Calculated properties

Sr3Ir4Al4 (I-43m) by r2SCAN -> electronic density of states at the Fermi level N(EF) 0.48 per eV per atom
YPt2Ga2 (P4/nmm) by r2SCAN -> electronic density of states at the Fermi level N(EF) 0.48 per eV per atom
pyrite-type PdAs2 by r2SCAN -> electronic density of states at the Fermi level N(EF) 0.15 per eV per atom
Cr2NiPt6 intermetallic (Fmmm) by r2SCAN -> electronic density of states at the Fermi level N(EF) 0.70 per eV per atom
CsCl-type PrMg by r2SCAN -> electronic density of states at the Fermi level N(EF) 1.05 per eV per atom
ordered TiSb0.5P0.5 (R3m) by r2SCAN -> electronic density of states at the Fermi level N(EF) 0.19 per eV per atom
Ti3V2Ga3 intermetallic (P6_3/mcm) by r2SCAN -> electronic density of states at the Fermi level N(EF) 0.36 per eV per atom
cesium silver chromium sulfide (Cs2AgCrS4) (Fddd) by r2SCAN+rVV10 -> electronic density of states at the Fermi level N(EF) 0.54 per eV per atom
MoAs2 (C2/m) by r2SCAN -> electronic density of states at the Fermi level N(EF) 0.32 per eV per atom
ordered Sr0.5Ca0.5B6 (P4/mmm) by r2SCAN -> electronic density of states at the Fermi level N(EF) 0.012 per eV per atom
LaScZn2Ga2 (P-3m1) by r2SCAN -> electronic density of states at the Fermi level N(EF) 0.54 per eV per atom
barium aluminum silicide (Ba3Al3Si2) (Cmcm) by r2SCAN -> electronic density of states at the Fermi level N(EF) 0.32 per eV per atom